Relaxed structures from a DFT study of the aqueous cleavage of the Ge-Si bond of GeH2(SiH3)-SiH3 (a cluster model of SiGe) by HF2⁻; 6 further explicit waters

They can include metastable forms and fragments. Learned potentials proposed many of the starting structures.

The reactants' complex (2 F, 1 Ge, 21 H, 6 O and 2 Si atoms, charge -1, singlet), relaxed in B3LYP-D4 in a continuum of water:
32
pbc="F F F"
Si 0.164 3.655 1.7
Ge -0.497 3.27 -0.565
Si -2.785 2.597 -0.725
F 1.951 0.05 0.552
F 1.813 -0.33 -1.703
O -0.649 -0.261 1.157
O 2.26 -2.583 1.342
O 2.214 -3.079 -1.426
O -0.575 -3.438 -1.296
O -0.509 -3.039 1.481
O -0.969 -0.67 -1.606
H -0.146 2.467 2.538
H 1.621 3.931 1.793
H -0.574 4.82 2.254
H 0.419 2.208 -1.203
H -0.31 4.579 -1.366
H -3.134 2.215 -2.118
H -3.064 1.443 0.168
H -3.664 3.725 -0.315
H 1.895 -0.123 -0.61
H 0.306 -0.041 1.043
H -1.033 -0.464 -0.648
H -1.022 0.442 1.708
H 1.314 -2.82 1.483
H 0.404 -3.431 -1.403
H 2.326 -3.024 -0.448
H -0.821 -2.5 -1.473
H 2.229 -1.619 1.158
H -0.599 -3.277 0.528
H -0.674 -2.071 1.489
H -0.026 -0.494 -1.803
H 2.136 -2.138 -1.686

The products' complex (2 F, 1 Ge, 21 H, 6 O and 2 Si atoms, charge -1, singlet), relaxed in B3LYP-D4 in a continuum of water:
32
pbc="F F F"
Si 2.154 2.869 -0.126
Ge 0.101 1.692 -0.406
Si 1.918 -0.773 2.604
F 0.893 0.98 -2.187
F -0.701 2.319 1.289
O -3.129 0.013 -1.636
O -0.91 -0.848 -2.997
O -2.373 -1.554 0.553
O -0.32 -2.619 -0.886
O 2.163 -1.319 -1.423
O -1.935 0.341 2.55
H 3.3 1.959 -0.378
H 2.219 3.984 -1.11
H 2.287 3.44 1.239
H -1.05 2.303 -1.217
H -0.051 0.237 0.04
H 2.476 0.286 1.731
H 0.965 -0.166 3.566
H 3.023 -1.421 3.355
H 1.216 -1.786 1.782
H -2.945 0.931 -1.386
H -2.347 -0.251 -2.187
H -0.462 -3.575 -0.942
H -0.244 -0.15 -2.792
H -2.712 -0.985 -0.178
H -2.168 -0.923 1.281
H -0.693 -1.565 -2.36
H -1.026 -2.274 -0.277
H 1.797 -0.459 -1.722
H 1.365 -1.827 -1.172
H -1.355 0.05 3.269
H -1.454 1.092 2.122
